Calculated properties

We ran r2SCAN on ScMg2Si2 (space group P63/mmc) and found that its V/N is 24.5 Å³ per atom. We ran r2SCAN on Ca2ZrO4 (space group Pbam) and found that its V/N is 13.2 Å³ per atom.